Calculated properties

According to r2SCAN on HSE06 geometries, the Ti_i defect in β-trisilicon tetranitride (charge 0, spin 1, about Ci symmetry, nucleus: N with 3 Si at 1.73 Å, 3.31 Å from the atom with the most spin, mean of 2 alike) (remark: this charge is never the stable one; in a test radical the isotropic part was over 25% off the all-electron value) has a ¹⁴N isotropic hyperfine coupling constant of 3.67 MHz and a ¹⁴N anisotropic hyperfine constant b (A∥ = a + 2b) of 0.45 MHz.